Computed values

formula & space group & functional & remark & Pugh's ratio B/G & compressional wave velocity [km s⁻¹] & speed of sound (transverse waves) [km s⁻¹] & average elastic wave velocity vm [km s⁻¹] & Debye temperature [K] & minimum phonon thermal conductivity [W m⁻¹ K⁻¹] \\
\hline
Ba-Mg-Pt compound Ba2MgPt & No. 160 & r2SCAN+rVV10 & metallic, and in good metals electrons carry most of the heat & 3.64 & 2.20 & 0.99 & 1.11 & 98 & 0.20 \\
Bi5CuS8 & F-43m & r2SCAN+rVV10 & - & 9.79 & 3.39 & 1.02 & 1.16 & 116 & 0.34 \\
yttrium magnesium carbide (Y8MgC4) & No. 12 & DFT (r2SCAN) & metallic, and in good metals electrons carry most of the heat & 2.03 & 5.01 & 2.73 & 3.05 & 320 & 0.73 \\
Mo-Cr compound MoCr3 & No. 225 & DFT (r2SCAN) & metallic, and in good metals electrons carry most of the heat & 1.25 & 6.32 & 3.93 & 4.33 & 542 & 1.4 \\
Ca1 F4 Ge1 & No. 38 & DFT (r2SCAN) & - & 2.38 & 5.29 & 2.75 & 3.07 & 379 & 1.0 \\
Zr-Ir compound ZrIr & No. 63 & DFT (r2SCAN) & metallic, and in good metals electrons carry most of the heat & 2.89 & 4.77 & 2.32 & 2.61 & 295 & 0.75 \\
La-Pt-Cu-Al compound LaPt2CuAl & No. 119 & DFT (r2SCAN) & metallic, and in good metals electrons carry most of the heat & 5.21 & 3.81 & 1.49 & 1.69 & 188 & 0.53 \\
iron platinum arsenide (Fe3PtAs8) & No. 10 & DFT (r2SCAN) & metallic, and in good metals electrons carry most of the heat & 1.39 & 5.16 & 3.13 & 3.46 & 405 & 0.98 \\
CaB5O8(OH)·H2O & No. 14 & r2SCAN+rVV10 & - & 1.75 & 6.23 & 3.55 & 3.94 & 556 & 1.7 \\
Ca-Cu-Ga compound Ca4CuGa3 & No. 25 & DFT (r2SCAN) & metallic, and in good metals electrons carry most of the heat & 1.73 & 4.35 & 2.48 & 2.76 & 279 & 0.60 \\
Ni-Au-Zn compound Ni2AuZn & No. 123 & DFT (r2SCAN) & metallic, and in good metals electrons carry most of the heat & 2.67 & 4.66 & 2.33 & 2.61 & 332 & 0.95 \\
C16H20N4O4 & P-1 & r2SCAN+rVV10 & - & 2.95 & 3.83 & 1.85 & 2.08 & 297 & 0.97 \\